r²SCAN gives an In atom (bonded to 6 O; 2.66 Å from the defect) at interstitial H (charge -1; as H on metal; nearest metals Zn at 1.6 Å, Zn at 2.0 Å, In at 2.7 Å, Ga at 2.8 Å and Zn at 3.1 Å) in InGaZnO4 quenched into the amorphous state at 270 K ps⁻¹ (remark: such values missed their lab check, which had only other elements; a learned potential made the glass; usually not the lowest form at this charge; includes a lasting rearrangement of the glass) a ¹¹⁵In NMR quadrupolar coupling parameter C_Q of -253 MHz and a ηQ of 0.19.